DFT results

We ran GGA-PBEsol on La$_3$SmN$_4$ (space group Pm$\bar{3}$m) (remark: doubtful: the cell and its end members may not have kept one structure) and found that its alloy formation enthalpy from the Fm$\bar{3}$m parent compounds SmN and LaN is 46.21 meV per atom.

When LaSm$_3$N$_4$ (space group Pm$\bar{3}$m) is calculated with MACE-MPA-0 (machine-learned potential) (remark: doubtful: the cell and its end members may not have kept one structure), the alloy formation enthalpy from the Fm$\bar{3}$m parent compounds SmN and LaN is 25.24 meV per atom.